Computed values

Within GGA-PBEsol, the neutral C vacancy (V_C) (next to 4 Nb and 2 W) in C3Nb2W2 (I4/mmm, tetragonal) (35-atom supercell) is found to have a near-Fermi-level density of states (DOS, window half-width ≈ 0.4 eV) of 0.474 states/eV per atom.
Within GGA-PBEsol, Sb on the Sn site (Sb_Sn) (site 1 of 2) in ε-AuSn2 (on 1 of 16 sublattice sites) is found to have an a-axis lattice constant of 6.947 Å, a cell parameter along the b axis of 7.025 Å, a length of lattice vector c of 11.82 Å, an avg. dopant–NN distance (4 neighbors) of 2.822 Å and a volume change per atom of 0.160 %.
Within GGA-PBEsol, Br4LiNa3 (P-43m, cubic) is found to have a theoretical E_gap of 4.12 eV.
Within GGA-PBE, WC-type niobium mononitride is found to have a formation energy of -1.17 eV/atom. In experiments on NbN (phase not stated), the formation enthalpy is -235.1 kJ/mol (298 K).
the CdHgS2 (11-20) surface (P3m1, trigonal) (4.2-Å-thick slab) was studied in SevenNet-0 (machine-learned potential), where its surface formation energy equals 0.16 J m-2.
Within GGA-PBE, the Al2Si2Sr (11-20) surface (P-3m1, trigonal) (4.2-Å-thick slab) (remark: doubtful: it includes the strain energy of another functional's geometry) is found to have a surface formation energy of 0.78 J m-2.
the ClF3Sr2 (11-20) surface (R3m, rhombohedral) (8.3-Å-thick slab) was studied in PBE+D3(BJ), where its electron affinity (EA) equals 1.41 eV.
Within WC, a neutral Ga-on-In antisite defect (Ga_In) (site 3 of 4) in As5GaIn4 (Cm, monoclinic) (vs. pure elements, 30 atoms/cell) (remark: doubtful: it includes the strain energy of another functional's geometry) is found to have a ΔEf of -0.05 eV.
Within PET-OMat-S (machine-learned potential), C5Ge2PbSi2 (R3m, rhombohedral) is found to have a formation energy of 0.48 eV/atom.
Within GGA-PBEsol, the neutral Zn vacancy (V_Zn) (site 1 of 2) in CdMgO4Zn2 (P3m1, trigonal) (32-atom supercell) (remark: doubtful: the moment doesn't fit the electron count, so bands are partly filled on this k-mesh) is found to have a net spin magnetisation per cell of 1.744 μ_B and a largest single-site spin moment (m_max) of 0.294 μ_B.
Within PET-OMAD-S+D3(BJ) (machine-learned potential), a two-dimensional crystal of Hf4Se10Zr (C2/m, monoclinic) (2 monolayers) is found to have a cleavage energy of 0.76 J m-2.
the orthorhombic cesium lead tribromide (010) surface (Pnma, orthorhombic) (4.5-Å-thick slab) was studied in HSE06@PBE, where its theoretical E_gap equals 4.70 eV.
Within GFN1-xTB (tight binding), HfN6Ti4V (P3m1, trigonal) is found to have a Voigt–Reuss–Hill shear modulus of 106.9 GPa, an aggregate Young's modulus Y (VRH) of 276.8 GPa, a second-order elastic constant C11 of 392.6 GPa, a second-order elastic constant C12 of 190.4 GPa, a second-order elastic constant C13 of 130.5 GPa and a second-order elastic constant C33 of 345.8 GPa.
Within LDA, the CsRb (110) surface (Pm-3m, cubic) (12.2-Å-thick slab) is found to have a workfunction of 0.93 eV.
Within non-SCC DFTB (tight binding), a (110)-oriented surface of stishovite (silicon dioxide) (P42/mnm, tetragonal) (6.0-Å-thick slab) is found to have a surface formation energy of 0.62 J m-2. As measured, SiO2 (amorphous) has a mean surface energy of 0.259 J/m² (296 K, surface in air, HF solution calorimetry).
Within PW91, the (11-20) surface of ZrTiN2 (P-6m2) (4.6 Å film) is found to have a theoretical E_gap of 0.00 eV.